Simulation summary

Formula  System  Method  Remark  tr(ε_∞)/3
Al-doped ferroelectric HfO2 (Pca21, 12.5% cation substitution, 3.12% of O sites vacant for charge compensation) with dopants filling adjacent (001) cation planes one after another  relaxed lattice, Hf28Al4O62 simulation cell  HSE06  not checked against measurements  4.21
t-Hf0.5Zr0.5O2:Sc (P42/nmc) with 18.8% Sc on the cation sublattice and 4.69% charge-compensating V_O on the O sublattice  fully relaxed, single Hf13Zr13Sc6O61 SQS  r²SCAN  not checked against measurements; the tetragonal cell is distorted, and is tetragonal only on average; nearer to cubic than to tetragonal  4.81
polar orthorhombic (Pca21) Hf0.5Zr0.5O2 with Cr on 18.8% of the cation sites and compensating vacancies on 4.69% of the O sites  stress-free, one quasi-random Hf13Zr13Cr6O61 cell  r²SCAN  not checked against measurements  4.96
Ge-doped t-ZrO2 (P42/nmc) at 6.25% of cation sites, with dopants filling successive neighbouring cation planes perpendicular to the polar-phase c axis  relaxed lattice, Zr30Ge2O64 simulation cell  LDA  not checked against measurements  5.53
t-ZrO2:Mg (P42/nmc) with 6.25% Mg on the cation sublattice and 3.12% charge-compensating V_O on the O sublattice  in-plane cell vectors of the polar phase's (001) plane scaled by 0% biaxial strain, own orientation of lowest energy, one special quasi-random Zr30Mg2O62 cell  r²SCAN+rVV10  not checked against measurements; the tetragonal cell is distorted, and is tetragonal only on average  4.92
(La,Ce):ZrO2, tetragonal P42/nmc, 6.25% La plus 3.12% Ce cation-site substitution with compensating vacancies on 1.56% of O sites  fully relaxed, single Zr29La2CeO63 SQS  LDA  not checked against measurements  5.61
Sn-doped polar orthorhombic ZrO2 (Pca2₁) with Sn on 3.12% of cation sites  fully relaxed, single Zr31SnO64 SQS  HSE06  not checked against measurements  4.67
monoclinic P21/c HfO2 doped with 37.5% Ti on the cation sites  fully relaxed, single Hf20Ti12O64 SQS  r²SCAN  not checked against measurements  5.29
polar orthorhombic (Pca21) ZrO2 with N on 3.12% of the anion sites and F on 3.12% of the anion sites  relaxed lattice, Zr32O60N2F2 simulation cell  PBEsol  not checked against measurements  5.55
P21/c ZrO2 with 6.25% of the cations replaced by Al and 6.25% by V  fully relaxed, single Zr28Al2V2O64 SQS  r²SCAN+rVV10  not checked against measurements  4.97
t-ZrO2:Mg (P42/nmc) with 3.12% Mg on the cation sublattice and 1.56% charge-compensating V_O on the O sublattice  in-plane cell vectors of the polar phase's (001) plane scaled by 0% biaxial strain, own orientation of lowest energy, one special quasi-random Zr31MgO63 cell  LDA  not checked against measurements  5.46
monoclinic P21/c ZrO2 doped with 9.38% Ce on the cation sites  fully relaxed, single Zr29Ce3O64 SQS  LDA  not checked against measurements  5.50